Calculations on tetragonal AgCu8 (space group I4/mmm) (+0.8% isotropic strain within the (001) plane) with HSEsol yield an elastic strain energy of 0.649 meV atom⁻¹ and a mean in-plane stress σ∥ (positive = tensile) of 0.743 GPa.
With r2SCAN meta-GGA, we obtain for MgSe (space group R3m) (-1.6% uniaxial strain along [1-100]) an elastic strain energy of 1.082 meV atom⁻¹ and a tension-positive uniaxial stress of -0.773 GPa.
With WC, we obtain for chalcopyrite MgSiP2 (uniaxial strain ∥ [001]: -1.5%) an elastic strain energy of 0.399 meV atom⁻¹ and a tension-positive uniaxial stress of -0.398 GPa.
With DFT (PBEsol), we obtain for tetragonal Cd3HgTl4Cl4 (space group I-42m) (+2.4% isotropic strain within the (001) plane) an elastic strain energy of 4.471 meV atom⁻¹ and a mean in-plane stress σ∥ (positive = tensile) of 1.041 GPa.
Calculations on orthorhombic ZnSiN2 (space group Pna21) (+1.8% shear strain between [001] and [100]) with r2SCAN meta-GGA yield an elastic strain energy of 1.056 meV atom⁻¹ and a shear stress τ of 1.830 GPa.
Calculations on Pt2Pd3 (space group I4/mmm) (+1.5% biaxial strain in the (110) plane, other dimensions held) with SevenNet-l3i5 (machine-learned potential) yield an elastic strain energy of 8.234 meV atom⁻¹ and a mean in-plane stress σ∥ (positive = tensile) of 5.410 GPa.
Calculations on cubic C (space group Fd-3m) (uniaxial strain ∥ [111]: -1.2%) with r2SCAN meta-GGA yield an elastic strain energy of 3.353 meV atom⁻¹ and a tension-positive uniaxial stress of -15.31 GPa.
With DFT (PBEsol), we obtain for orthorhombic Cd2Zn3S3Se2 (space group Imm2) (+2% isotropic strain within the (010) plane) an elastic strain energy of 6.284 meV atom⁻¹ and a mean in-plane stress σ∥ (positive = tensile) of 2.217 GPa.
Calculations on L12 Pd3Sn (space group Pm-3m) (+3.6% biaxial strain in the (001) plane) with DFT (PBEsol) yield an elastic strain energy of 22.75 meV atom⁻¹ and a mean in-plane stress σ∥ (positive = tensile) of 6.357 GPa.
With PET-OMat-S (machine-learned potential), we obtain for orthorhombic Cu3Ni3Sn2 (space group Fmmm) (-3% isotropic strain within the (100) plane) an elastic strain energy of 10.44 meV atom⁻¹ and a mean in-plane stress σ∥ (positive = tensile) of -4.706 GPa.
Calculations on 2H-YCuO2 (space group P63/mmc) (+0.8% uniaxial strain along [0001]) with MS-B86bl yield an elastic strain energy of 0.528 meV atom⁻¹ and a tension-positive uniaxial stress of 1.732 GPa.
With DFT (PBEsol), we obtain for Na2PbCdCl6 (space group R3) (+1.5% uniaxial strain along [1-100], other dimensions held) an elastic strain energy of 0.717 meV atom⁻¹ and a tension-positive uniaxial stress of 0.580 GPa.